{"formula": "KAgCdSeS", "sg": "P-1", "xc": "r²SCAN", "average nearest-neighbor distance around S (CN = 3) [Å]": 2.523}
{"formula": "Ga2Al2Te5S", "sg": "Cm", "xc": "r2SCAN+D3(BJ)", "average nearest-neighbor distance around S (CN = 3) [Å]": 2.458, "average nearest-neighbor distance around Te (CN = 3) [Å]": 2.748}
{"formula": "Ge2PtSe2S4", "sg": "Cm", "xc": "r2SCAN+rVV10", "average nearest-neighbor distance around S (CN = 3) [Å]": 2.405, "average nearest-neighbor distance around Se (CN = 3) [Å]": 2.520}
{"formula": "WMoTeS2Se", "sg": "Pm", "xc": "r2SCAN+rVV10", "average nearest-neighbor distance around S (CN = 3) [Å]": 2.416, "average nearest-neighbor distance around Te (CN = 3) [Å]": 2.711}
{"formula": "HfZrPtS6", "sg": "Cm", "xc": "r2SCAN+rVV10", "average nearest-neighbor distance around S (CN = 3) [Å]": 2.508}
{"formula": "PbCd2Se2S", "sg": "Cm", "xc": "r²SCAN", "average nearest-neighbor distance around S (CN = 3) [Å]": 2.528, "average nearest-neighbor distance around Se (CN = 3) [Å]": 2.714}
{"formula": "AgInGeTe2S2", "sg": "C2", "xc": "GGA-PBEsol", "average nearest-neighbor distance around S (CN = 3) [Å]": 2.425, "average nearest-neighbor distance around Te (CN = 3) [Å]": 2.706}
{"formula": "Cs2Ac2Se3S", "sg": "Pm", "xc": "r²SCAN", "average nearest-neighbor distance around S (CN = 3) [Å]": 3.032, "average nearest-neighbor distance around Se (CN = 3) [Å]": 3.141}